Compound, Symmetry, Method, Formation energy [eV per atom]
ordered Hf0.5Zr1.5Pt, #99, PET-OMat-S (machine-learned potential), -0.7
CaPS2Br, #12, rev-vdW-DF2, -1.2